First-principles data

CoLiMnO$_{4}$ [Imma], element: Li by r2SCAN+U -> mean binding energy of the Li 5.10 eV per atom, mean voltage for removing all the Li 5.10 V, swelling with the Li, against the emptied crystal 2.5 %, energy above rivals with all the Li removed 152 meV per atom, largest strain on taking out all its Li 1.8 %
LiNiVF7 [C2], element: Li by r2SCAN+U -> mean binding energy of the Li 5.50 eV per atom, mean voltage for removing all the Li 5.50 V, swelling with the Li, against the emptied crystal -0.8 %, energy above rivals with all the Li removed 80 meV per atom, mean voltage of taking out all its Li 5.50 V
LiMn$_{3}$O$_{6}$ [C2/m], element: Li by r2SCAN+U -> mean binding energy of the Li 3.54 eV per atom, mean voltage for removing all the Li 3.54 V, swelling with the Li, against the emptied crystal 8.1 %, energy above rivals with all the Li removed 52 meV per atom, mean voltage of taking out all its Li 3.54 V
F$_{7}$GaLiMn [Cc], element: Li by r2SCAN+U -> mean binding energy of the Li 6.27 eV per atom, mean voltage for removing all the Li 6.27 V, swelling with the Li, against the emptied crystal 4.0 %, energy above rivals with all the Li removed 98 meV per atom, mean voltage of taking out all its Li 6.27 V
FLiMnO$_{4}$V [P$\bar{1}$], element: Li by r2SCAN+U -> mean binding energy of the Li 4.52 eV per atom, mean voltage for removing all the Li 4.52 V, swelling with the Li, against the emptied crystal 6.9 %, energy above rivals with all the Li removed 70 meV per atom, mean voltage of taking out all its Li 4.52 V
Al$_{2}$Cr$_{3}$LiO$_{8}$ [R3m], element: Li by r2SCAN+U -> mean binding energy of the Li 4.99 eV per atom, mean voltage for removing all the Li 4.99 V, swelling with the Li, against the emptied crystal 1.8 %, energy above rivals with all the Li removed 128 meV per atom, mean voltage of taking out all its Li 4.99 V
LiCo(SO4)2 [C2/m, #12], element: Li by PBE+U -> mean binding energy of the Li 5.32 eV per atom, mean voltage for removing all the Li 5.32 V, swelling with the Li, against the emptied crystal -11.0 %
lithium nickel vanadate [Cmcm], element: Li by r2SCAN+U -> mean binding energy of the Li 4.69 eV per atom, mean voltage for removing all the Li 4.69 V, swelling with the Li, against the emptied crystal 9.5 %, mean voltage of taking out all its Li 4.69 V
AsLiMn$_{2}$O$_{6}$ [P1], element: Li by r2SCAN+U -> mean binding energy of the Li 3.51 eV per atom, mean voltage for removing all the Li 3.51 V, swelling with the Li, against the emptied crystal 14.6 %, energy above rivals with all the Li removed 29 meV per atom, energy above rivals once emptied of Li 29 meV per atom
F$_{3}$Fe$_{2}$Li$_{2}$O$_{8}$S$_{2}$ [R3], element: Li by r2SCAN+U -> mean binding energy of the Li 4.44 eV per atom, mean voltage for removing all the Li 4.44 V, swelling with the Li, against the emptied crystal 3.2 %, energy above rivals with all the Li removed 73 meV per atom, mean voltage of taking out all its Li 4.44 V
CoLiNbO$_{6}$Ti [R3], element: Li by r2SCAN+U -> mean binding energy of the Li 3.93 eV per atom, mean voltage for removing all the Li 3.93 V, swelling with the Li, against the emptied crystal 4.7 %, energy above rivals with all the Li removed 71 meV per atom, largest strain on taking out all its Li 2.7 %
CaF$_{6}$FeLi [P4$_{2}$/m], element: Li by r2SCAN -> mean binding energy of the Li 5.78 eV per atom, mean voltage for removing all the Li 5.78 V, swelling with the Li, against the emptied crystal 1.6 %, energy above rivals with all the Li removed 27 meV per atom, specific energy as a cathode for Li 715 Wh/kg
F$_{12}$Li$_{2}$Ni$_{3}$ [P2], element: Li by r2SCAN -> mean binding energy of the Li 7.07 eV per atom, mean voltage for removing all the Li 7.07 V, swelling with the Li, against the emptied crystal 1.6 %, energy above rivals with all the Li removed 51 meV per atom, mean voltage of taking out all its Li 7.07 V
Fe$_{5}$Li$_{4}$O$_{24}$P$_{6}$ [P$\bar{1}$], element: Li by r2SCAN+U -> mean binding energy of the Li 4.97 eV per atom, mean voltage for removing all the Li 4.97 V, swelling with the Li, against the emptied crystal 1.7 %, energy above rivals with all the Li removed 118 meV per atom, mean voltage of taking out all its Li 4.97 V